First-principles data

bare C54 TiSi$_{2}$(001) surface, MoCl5 adsorbed, cell footprint 1.57 nm²; r2SCAN+rVV10 (remark: not checked against measurements; the slab has a lower form); molecular adsorption energy, E(surface + molecule) − E(surface) − E(molecule) -7.48 eV
Hf$_{0.5}$Zr$_{0.5}$O$_{2}$ (polar orthorhombic, No. 29) doped with La and W on 12.5% and 6.25% of the cation sites respectively, stress-free, one Hf$_{13}$Zr$_{13}$La$_{4}$W$_{2}$O$_{64}$ SQS, monodomain, 1 = long axis, 3 = polarization direction with fluorite as the nonpolar reference; hybrid DFT (HSE06) (remark: not checked against measurements); piezoelectric coefficient e$_{33}$ -1.83 C/m2; piezoelectric coefficient e$_{31}$ -3.18 C/m2; piezoelectric coefficient e$_{32}$ -1.43 C/m2; piezoelectric coefficient e$_{15}$ -0.35 C/m2; piezoelectric coefficient e$_{24}$ 0.36 C/m2
gas-phase dissociative ionization e⁻ + GeMe2(NH2) → GeMe2⁺ + NH2 + 2 e⁻; CCSD(T)//ωB97X-D3(BJ) (remark: not checked against measurements); thermochemical threshold at 0 K 10.48 eV
bare (110) face of molybdenum, reaction FC6H4NH2 → C6H5FN* + H* (by N-H scission), cell footprint 1.12 nm²; optB88-vdW//r2SCAN+rVV10 (remark: r2SCAN+rVV10 missed its lab check on barriers); activation energy E$_{a}$ referenced to the adsorbed state 0.92 eV; ΔE‡ relative to the separated reactants -1.85 eV
InGaZnO$_{4}$ (IGZO) (P2/m), Li incorporated on the Zn sublattice, cation-ordered cell, M = 1 μB at charge 0, M = 0 μB at charge -1; HISS; mass-weighted lattice relaxation ΔQ between the 0 and -1 charge states 4.26 amu^½ Å; largest atomic displacement between the 0 and -1 charge states 0.33 Å
Si$_{0.5}$Ge$_{0.5}$(100)-2×1 with one Cl saturating the dangling bond of each dimer atom, etch step (*Ge)SiCl3 → *GeCl + SiCl2(g) (SiCl2 leaving; once the site has reacted with 2 Cl2), at the Si that starts bonded to Cl at 2.07, Cl at 2.07, Cl at 2.08, Cl at 2.69 and Ge at 2.55 Å, whose 2.07 Å bond breaks, whose 2.55 Å bond breaks, 1.22 nm² cell; r2SCAN+rVV10 (remark: this method missed its lab check on barriers; includes the strain of a crowded layer; one random arrangement of the alloy; other bonds change too); overall E$_{a}$ (max. rise from any state to a later one, incl. desorption) 1.26 eV
second intermediate in the aqueous cleavage of the Si-Si bond of SiH2(SiH3)-SiH3 (a cluster model of silicon) by water (helped by ethylenediamine), 3 further explicit waters, etchant at 1 mol/L, associative path; at this point: with the bond broken and a new group on the center; B3LYP-D4/C-PCM; length of the Si–Si bond to the leaving group 6.294 Å; Si–O distance to the incoming group 1.656 Å; ∠(new ligand–central atom–leaving group) 12 deg
the second intermediate in the aqueous cleavage of the Si-C bond of SiF3-CH3 (a cluster model of a low-k organosilicate) by HF2⁻, 6 further explicit waters, etchant at 1 mol/L, associative path; at this point: adduct; ωB97M-V/SMD//B3LYP-D4; bond order (Wiberg) of the Si–C linkage to the departing fragment 0.71; q$_{IAO}$(central Si) 1.89 e; IAO-derived partial atomic charge on the C being displaced -0.93 e
S adsorbed on clean Ir(111), coverage 11.8 nm⁻², reaction 1/2 S2(g) → S(surface), simulation cell with a 0.76 nm² cross-section parallel to the surface; r2SCAN+rVV10 (remark: this method missed its lab check; a rebuilt layer, which a real surface needn't reach); mean energy of reaction for building up this coverage from zero -1.91 eV; avg. reaction energy, initial coverage 7.9 nm⁻², final coverage as stated -0.54 eV
amorphous In-Ga-Zn oxide (In:Ga:Zn = 5:1:3), In atom (neighbours O at 2.11, 2.11, 2.12, 2.14 and 2.15 Å; nearest metal Ga at 3.05 Å; 4.4 Å from the defect) at an O vacancy (charge +1; the missing O was bonded to 3 In and 1 Zn; nearest metals Zn at 1.8 Å, In at 2.1 Å, In at 2.2 Å, In at 2.8 Å and Zn at 3.0 Å); HSE06 on r2SCAN geometries (remark: a learned potential made the glass; it may ionize in a larger cell; this form is never the stable one in HSE06); s-orbital spin population in the atom's PAW sphere 0.008 electrons; p component of the local spin magnetization in the PAW sphere 0.004 electrons; local d spin magnetization in the PAW sphere 0.001 electrons
reaction Si(CH3)(OC(CH3)(CHC(CH3)(O)))* → acac* + SiCH3* on Ni(111), acac: acetylacetonate; optB88-vdW//rev-vdW-DF2 (remark: the same calculation in rev-vdW-DF2 missed its lab check; the saddle has no imaginary mode on a rigid slab); forward barrier E$_{a}$,fwd, referenced to the adsorbed reactant 0.71 eV
1H-MoTe$_{2}$ monolayer, free-standing, with one top-side Te point vacancy and one Au atom; HSE06+rVV10 on r2SCAN+rVV10 geometries (remark: not checked against measurements; from below, a trap on the path costs more to leave); E$_{b}$(top→bottom) through the sheet, referenced to the landing site 2.84 eV; energy barrier for penetration through the sheet from below, measured from the landing site 0.10 eV
gaseous BMeI2, name: diiodo(methyl)borane; binary-encounter-Bethe (BEB) theory on Hartree-Fock orbitals with an ωB97M-V threshold (remark: not checked against measurements); electron-impact ionisation rate coefficient for Maxwellian electrons at kT = 2 eV 6.7e-16 m³/s; electron-impact ionisation rate coefficient for Maxwellian electrons at kT = 3 eV 4.9e-15 m³/s; electron-impact ionisation rate coefficient for Maxwellian electrons at kT = 5 eV 2.8e-14 m³/s; electron-impact ionisation rate coefficient for Maxwellian electrons at kT = 10 eV 1.3e-13 m³/s
(Ca, Ta) co-doped rutile TiO$_{2}$ with 1 Ca and 2 Ta on Ti sites in 8 formula units, minimum-energy arrangement among those tried, cell and ions relaxed to zero stress, Cm, a ≤ b along the undistorted rutile axes, single-domain state, fixed cell, 0 K; DFT (PBEsol) (remark: the same calculation in r2SCAN+rVV10 missed its lab check; the cell is polar, so this may be a frozen ferroelectric's response; undoped rutile TiO2 comes out much too soft); lowest principal static dielectric constant 60.6; intermediate principal component of the diagonalized static dielectric tensor 120; largest principal static dielectric constant 138
amorphous SiO2 with 1.4 free OH per nm², etch step (*O)3SiF + HF(g) → (*O)2SiF2 + *OH (HF breaking the Si-O back bond), at the Si that starts bonded to F at 1.58, O at 1.63, O at 1.63 and O at 1.65 Å, whose 1.65 Å bond breaks, 1.45 nm² cell; r2SCAN+rVV10 (remark: one patch of a glass that a learned potential made; one site of one small amorphous model; other bonds change too; the surface is metastable, as it has a lower form); barrier ZPE correction (referenced to the adsorbed initial state) -0.06 eV; ZPE correction to E$_{TS}$ (referenced to the separated reactants) 0.01 eV; change in zero-point energy from the separated reactants to the product 0.11 eV
gaseous LaI3, name: lanthanum triiodide; ωB97M-V//ωB97X-D3(BJ); I 5p component of the MO emptied upon vertical ionization 97 %; r$_{rms}$ of the orbital vacated on vertical ionisation 2.3 Å
fcc Rh(100) capped with a thin melt-quenched Rh$_{2}$O$_{3}$ layer, 43×10¹⁴ atoms/cm² in the layer, 2-sample average, 116 Å² lateral cell; PBEsol + Boltzmann transport (remark: the same calculation in r2SCAN missed its lab check; a learned potential made the layer); diffusivity of surface scattering, 1 - p (0 if perfectly specular) 0.867; Δρ·d per surface, thick-film limit 5.81 μΩ cm nm
TaAl3 (I4/mmm), D022 structure, in tension along [001], other stresses relaxed; RPBE; true tensile stress at 1% strain 2.45 GPa; true tensile stress at 2.5% strain 5.95 GPa; true tensile stress at 5% strain 11.2 GPa; true tensile stress at 7.5% strain 15.8 GPa; true tensile stress at 10% strain 19.6 GPa; true tensile stress at 12.5% strain 22.6 GPa
4H-SiC (P63mc) with Sb on 0.781% of the Si sites (3.8×10²⁰ cm⁻³), periodic array of neutral dopants, site beside 4 C (hexagonal), at the undoped r2SCAN lattice, site symmetry 3m, no spin-orbit coupling; LAK on r2SCAN geometries (remark: the same calculation in HSE06 missed its lab check; another form is close in energy, and other methods may prefer it); optical mass for the same number of electrons added to the frozen bands of the undoped host 0.422 m₀; rigid-band unscreened plasma energy of the pristine host at equal electron density 1.11 eV
uncovered Pt(111) substrate, one impact of a neutral 6.8 eV Xe atom, θ$_{i}$ = 30° from the normal, impact parameters b$_{1}$ = 1.27 Å and b$_{2}$ = 1.59 Å (both top-layer Pt), T$_{s}$ = 0 K, at F$_{max}$ on the projectile; PBEsol on r2SCAN geometries (remark: not checked against measurements; one trajectory, not a mean); potential energy V (zero for the slab at rest with the projectile far away) 2.85 eV
Y-doped rocksalt Ga$_{0.75}$Sc$_{0.25}$N with 12.5% of the cation sites substituted, stress-free, Ga$_{30}$Sc$_{12}$Y$_{6}$N$_{48}$ SQS supercell, one configuration; DFT (PBEsol) (remark: not checked against measurements); a 4.403 Å
Sb atom inserted into amorphous Ti$_{42}$C$_{17}$N$_{41}$, seeded in the largest open-volume sites and relaxed, site-averaged; DFT (r2SCAN) (remark: not checked against measurements; a learned potential made the glass); solution energy relative to bulk Sb 1.63 eV
interstitial molecular N$_{2}$ in amorphous In-Ga-Zn-O with In:Ga:Zn of 5:1:6, n-type limit with E$_{F}$ at the CBM, vs. N$_{2}$ gas; HISS (remark: a learned potential made the glass; not checked against measurements; without dispersion); σ(E$_{f}$) across void-adjacent sites for q = 0 0.29 eV
amorphous In-Zn oxide (In:Zn = 1:3), Zn atom (bonded to 4 O at 1.92 to 1.99 Å), defect-free, quenched sample 3; HSE06 on r2SCAN geometries (remark: such values missed their lab check; a learned potential made the glass); ⁶⁷Zn quadrupole coupling constant (C_Q) -15.7 MHz
HfSiO4 (I41/amd), interstitial W; DFT (r2SCAN); d$_{min}$(W–O), q = +6 1.77 Å; d$_{min}$(W–O), q = +5 1.77 Å; d$_{min}$(W–O), q = +3 2.03 Å; d$_{min}$(W–O), q = +2 2.09 Å; d$_{min}$(W–O), q = +1 2.16 Å; d$_{min}$(W–O), q = 0 2.18 Å
the gas-phase reaction HfI4 + Si(OCH3)(OSiH3)3 → Hf(OSi(OSiH3)3)I3 + CH3I, second reactant: a molecular model of a methoxy group; surface modeled: silica; transition-state theory with Eckart tunneling on PW6B95-D3(BJ)//ωB97X-D3(BJ) (remark: not checked against measurements; another of the model's groups binds in the highest saddle, which may lie too low); log10 k$_{HPL}$ at 100 °C (k in cm³/molecule/s) -31.0; log10 k$_{HPL}$ at 200 °C (k in cm³/molecule/s) -28.0; log10 k$_{HPL}$ at 300 °C (k in cm³/molecule/s) -26.0; log10 k$_{HPL}$ at 400 °C (k in cm³/molecule/s) -24.5
diamond cubic silicon (Fd$\bar{3}$m), defect pair of a substitutional Ge dopant and a substitutional Zn dopant, charge 0, spin 1, about Cs symmetry, nucleus: Ge with 3 Si at 2.37 to 2.40 Å and 1 Zn at 2.50 Å, part of the defect and with the most spin; r2SCAN on HSE06 geometries (remark: the ground state is unsure; the isotropic part lacks core polarization); isotropic ⁷³Ge hyperfine constant -15.5 MHz; uniaxial part (A∥ − A$_{iso}$)/2 of the Ge-73 hyperfine tensor -6.45 MHz
C (carbon) (Fd$\bar{3}$m), vacancy, total spin moment of 2 μB in the 0 charge state and 3 μB in the -1 charge state, with a metastable structure in the 0 charge state; hybrid DFT (HSE06); mass-weighted lattice relaxation ΔQ between the 0 and -1 charge states 0.39 amu^½ Å; largest atomic displacement between the 0 and -1 charge states 0.04 Å
2H-molybdenum disulfide (P6$_{3}$/mmc), P incorporated on the S sublattice, 2H polytype, at the measured lattice, charge -1, atom: S with 3 Mo at 2.39 Å, 3.2 Å from the defect; DFT (r2SCAN); QTAIM atomic charge of S in the ground state -0.65 e; Bader charge difference Δq of S (defective minus pristine crystal) -0.03 e
amorphous In-Ga-Zn oxide (In:Ga:Zn = 1:3:2), O atom (bonded to 2 Ga and 2 Zn at 1.87 to 2.08 Å), defect-free, quenched sample 3; r2SCAN with semicore states (remark: such values missed their lab check; a learned potential made the glass; the sign means little, as η is near 1); ¹⁷O quadrupole coupling C_Q (eQV_zz/h) 2.31 MHz
β-Si3N4(0001) with 6.0 OH and 6.0 NH per nm², reaction O-H* + Ru(EtCp)2 → O-Ru(EtCp)* + EtCpH (Ru(EtCp)2 = bis(ethylcyclopentadienyl)ruthenium), 1.50 nm² cell; ωB97M-V//r2SCAN+rVV10 (remark: r2SCAN+rVV10 missed its lab check on barriers; the slab has a lower form); activation energy E$_{a}$ referenced to the adsorbed state 2.08 eV; ΔE‡ relative to the separated reactants 1.09 eV
oxygen vacancy in Ru(0001)/a-HfO$_{2}$/Ru(0001) stack, within the amorphous HfO$_{2}$ layer, d = 5.5 Å from the electrode's outermost plane, interface 1, 3 Hf neighbours, 10.5×10¹³ cm^-2; hybrid DFT (HSE06) (remark: one site in one model; the defect moves or rebonds away from this site; includes another atom's leaving its site; run without spin); q at E$_{F}$ of the electrode 2 e; change in the electrode's Bader electron count caused by the defect 0.92; shortest Hf–Hf interatomic distance across the vacancy 3.47 Å